Calculated properties

We ran r2SCAN on hcp Ir (P63/mmc) (at 15 GPa) and found that its density of states within about 0.2 eV of the Fermi energy is 1.079 states/eV per atom.